DFT results

With r2SCAN+D4, we obtain for monoclinic Al4PN3 (Cm) an atomic volume of 12.5 Å³ per atom.
Calculations on cubic SiNi3 (Pm-3m) (cell parameters taken from PtNi3) with LDA (remark: doubtful) yield a density of states within about 0.2 eV of the Fermi energy of 0.503 states/eV per atom.
With PBE, we obtain for monoclinic FeMnAs2O6 (Cm) ((001) biaxial strain, ε = -0.5%) a density of states within about 0.2 eV of the Fermi energy of 0.321 states/eV per atom, a spin polarization P close to the Fermi level of -52.96 %, a largest atomic spin magnetic moment of 3.841 μ_B, a ΔE vs. the undeformed cell of 0.123 meV atom⁻¹ and a half-trace of the in-plane stress tensor (compression negative) of -0.390 GPa.
With SevenNet-l3i5 (machine-learned potential), we obtain for Pb2HfSnO6 (P4/mmm) (at 8 GPa) an atomic volume of 13.5 Å³ per atom.